At the r2SCAN+rVV10 level, zinc-blende ZnTe(100)/tetragonal Cu<sub>2</sub>CdSiTe<sub>4</sub>(001) shows an ideal work of separation (W<sub>sep</sub>) of 0.905 J m-2, a shortest nearest-neighbour distance across the interface of 2.55 angstrom and a dipole potential step across the interface of 0.676 eV.
According to r2SCAN+rVV10, cubic CsPbCl<sub>3</sub>(100)/cubic ZnSe(100), lattice match 2 has an ideal work of separation (W<sub>sep</sub>) of 0.604 J m-2, a shortest nearest-neighbour distance across the interface of 2.42 angstrom and a dipole potential step across the interface of -0.764 eV.